Simulation summary

[r2SCAN+rVV10] trigonal La₃SeI₇ in No. 156: average Bader charge of La = 1.87 e, average Bader charge of Se = -1.14 e, average Bader charge of I = -0.64 e
[r²SCAN] Ru4Ir3 in P63/m: average Bader charge of Ru = 0.16 e, average Bader charge of Ir = -0.21 e
[r²SCAN] orthorhombic Cr₅MnRh₆ in No. 65: average Bader charge of Cr = 0.82 e, average Bader charge of Mn = 0.69 e, average Bader charge of Rh = -0.80 e
[r2SCAN+rVV10] monoclinic Cs₃AcSb₂Te₆ in No. 12: average Bader charge of Cs = 0.75 e, average Bader charge of Ac = 1.90 e, average Bader charge of Sb = 0.74 e, average Bader charge of Te = -0.94 e
[r²SCAN] trigonal Na₅Al(PO₄)₂F₂ in No. 147: average Bader charge of Na = 0.89 e, average Bader charge of Al = 2.63 e, average Bader charge of P = 3.88 e, average Bader charge of O = -1.63 e, average Bader charge of F = -0.90 e
[r²SCAN] monoclinic Pt₂As in No. 12: average Bader charge of Pt = -0.24 e, average Bader charge of As = 0.48 e
[r²SCAN] tetragonal Li₂Sc₂Au₂InAl in No. 115: average Bader charge of Li = 0.84 e, average Bader charge of Sc = 1.52 e, average Bader charge of Au = -2.62 e, average Bader charge of In = -0.43 e, average Bader charge of Al = 0.96 e
[r2SCAN+rVV10] Ba2ZnSb2 in Cmc21: average Bader charge of Ba = 1.28 e, average Bader charge of Zn = 0.19 e, average Bader charge of Sb = -1.37 e